DFT results

formula	case	functional	remark	result
gaseous HfCpCl2	name: dichloro(cyclopentadienyl)hafnium	PBE0-D3(BJ)//ωB97X-D3(BJ)	not checked against measurements; a ground state's spin is unsure	adiabatic electron affinity 0.68 eV; anion vertical detachment energy 0.81 eV
gaseous B2Cl4	name: diboron tetrachloride	PBE0-D3(BJ)//ωB97X-D3(BJ)	this method's mean absolute error is over its lab check's limit	adiabatic electron affinity 1.93 eV